When HgPbTeSe (Cm) is calculated with mTASK, the hole mass (harmonic mean over directions) is 0.510 m_e.
When LaKO2 (P6_3/mmc) is calculated with r2SCAN+D4 (remark: doubtful), the hole mass (harmonic mean over directions) is 1.800 m_e.
We ran AM05 on SnCd4Te5 (R3m) (remark: doubtful) and found that its hole mass (harmonic mean over directions) is 0.746 m_e.
When Cu2ZnSiS2Se2 (C2) is calculated with r2SCAN, the hole mass (harmonic mean over directions) is 0.474 m_e.